DFT results

## SnGeSb4Te8, sheet
r2SCAN meta-GGA results
ionization potential (IP): 4.70 eV

## AlB3P2Sb2 (space group Cmm2, #35)
DFT (PBEsol) results
N(E) within ~0.4 eV of EF: 0.079 states/eV per atom

## LuLaO3 (space group P3m1, #156), (11-20) surface plane, 7.5 Å slab
HSE06 hybrid DFT results
calculated minimum direct band gap: 4.191 eV
experimental value: bulk LuLaO3 (perovskite, Pnma): optical gap = 5.6 eV

## ordered Si1.5Ge1.5N4 (space group R-3m, #166)
SevenNet-0 (machine-learned potential) results
atomic volume: 9.3 Å³ per atom

## ZrHfCN (space group P4/mmm, #123)
SevenNet-0 (machine-learned potential) results
formation energy: -1.39 eV per atom

## ordered Sn0.25Ge0.75Se (space group P21/m, #11), two-dimensional (2D) nanosheet, number of layers: 2
rev-vdW-DF2 results
directionally averaged hole effective mass (harmonic mean): 0.263 m0

## ZnSiAsSb, (11-20) film, about 8 Å thick (on the ordered crystal's own axes)
DFT (PBEsol) results
ionization potential (IP): 4.87 eV

## AlBAs2 (space group R3m), (11-20) surface, 5.6 Å film
PET-OMat-S (machine-learned potential) results
surface energy σ: 0.64 J/m2

## ordered MoSSe0.5Te0.5 (space group P3m1, #156), point defect P_{Te}, 1 out of 4
DFT (PBE) results
calculated max. energy gap near EF: 0.415 eV
calculated energy of the lowest unoccupied state relative to the highest occupied state: 0.000 eV

## alpha-quartz-type BeF2, (0001) surface plane, 8.7 Å slab
r2SCAN meta-GGA results
surface energy σ: 0.95 J/m2

## AlSc2 (space group P63/mmc, #194), (11-20) surface plane, 4.9 Å slab
DFT (PBE) results
surface energy σ: 1.21 J/m2

## Ga2TeSe (space group P3m1), sheet, 1 layer
PBEsol+D3(BJ) results
remark: doubtful
E_vac − E_CBM: 3.70 eV

## orthorhombic FeB4
r2SCAN meta-GGA results
remark: doubtful: it includes the strain energy of another functional's geometry
formation energy: -0.08 eV per atom

## Mo2CrTi3N6 (space group P-6, #174)
PET-OMat-S (machine-learned potential) results
formation energy: -0.90 eV per atom

## Bi3Ca2K5 (space group I4/mmm, #139)
PET-OMAD-S (machine-learned potential) results
isotropic shear modulus μ (Hill approximation): 9.72 GPa
VRH-averaged elastic modulus E: 24.25 GPa
elastic constant C11: 28.69 GPa
elastic constant C12: 11.09 GPa
elastic constant C13: 9.78 GPa
elastic constant C33: 25.67 GPa

## SnGe2CSi8 (space group Cm, #8)
PET-OMat-S (machine-learned potential) results
atomic volume: 20.0 Å³ per atom

## zinc-blende FeN, (110) surface plane, 9.0 Å slab
r2SCAN meta-GGA results
remark: doubtful: it includes the strain energy of another functional's geometry
surface energy σ: 1.79 J/m2

## NbAlO4 (space group Pbcn, #60), (010) surface plane, 5.6 Å slab
r2SCAN meta-GGA results
mean NN distance: 1.795 Å
film thickness (nucleus to nucleus): 4.399 Å
minimum atomic pair distance r_min: 1.755 Å

## ordered Hf0.4Ti0.6N (space group Immm, #71)
DFT (PBEsol) results
N(E) within ~0.4 eV of EF: 0.382 states/eV per atom

## ordered Zn0.5Cd0.5O, film, in (110) orientation,, thickness ≈ 9 Å, indexed as {100} in the underlying cubic cell, Mn substituted for the outermost Cd
HSE03 results
largest on-site spin moment: 4.166 μ_B

## AlAu2, film, in (001) orientation,, thickness ~9 Å, Hg replacing the outermost Au atoms
r2SCAN+SOC results
N(E) within ~0.2 eV of EF: 0.372 states/eV per atom

## Na3AsSe4 (space group P-421c, #114)
PET-MAD-S 1.6+D3(BJ) (machine-learned potential) results
lowest ω_opt(Γ) (< 0 if imaginary): 24.40 cm^-1

## ordered Cd0.5Zn0.5S0.5Se0.5 (space group P3m1, #156), (11-20) surface plane, 8.2 Å slab
r2SCAN meta-GGA results
E_vac − E_CBM: 3.91 eV

## ordered AuBr0.5I0.5 (space group Amm2, #38), point defect Se_{Br}, 1 out of 8
PBE+D3(BJ) results
ΔE_sub: 0.97 eV

## trigonal Te, (0001) surface plane, 14.0 Å slab
PET-MAD-S 1.6 (machine-learned potential) results
surface energy σ: 0.50 J/m2

## Ni2Fe (space group Pmmm, #47)
EAM (force field) results
isotropic shear modulus μ (Hill approximation): 132.5 GPa
VRH-averaged elastic modulus E: 341.8 GPa
Poisson's ratio (Voigt–Reuss–Hill average): 0.289
aggregate compressional wave velocity VP: 6.983 km s⁻¹
S-wave velocity of the polycrystalline material: 3.801 km s⁻¹
elastic Debye temperature θD: 577.3 K

## ordered In0.5Ga0.5N (space group P3m1, #156), (11-20) surface plane, 8.4 Å slab
vdW-DF2 results
ionization potential (IP): 5.65 eV

## ZrSeTe (space group P3m1, #156)
optB88-vdW results
remark: doubtful: it includes the strain energy of another functional's geometry
formation energy: -1.15 eV per atom

## AgMo (space group P21/m, #11), (010) surface plane, 10.2 Å slab
PET-OMat-S (machine-learned potential) results
surface energy σ: 1.75 J/m2

## AlGaNAs (space group P3m1, #156), point defect Ga_{Al}⁰ (4-fold site), vs. pure elements, 32 atoms/cell
DFT (PBE) results
E_form: 0.30 eV

## ordered Sn0.5Ge0.5Bi2Te4 (space group Cm, #8), two-dimensional (2D) nanosheet, 1L nanosheet
vdW-DF2 results
remark: doubtful
ionization potential (IP): 5.33 eV

## Co5Fe (space group P2/m, #10), (001) surface plane, 12.0 Å slab
DFT (PBEsol) results
electron work function: 5.21 eV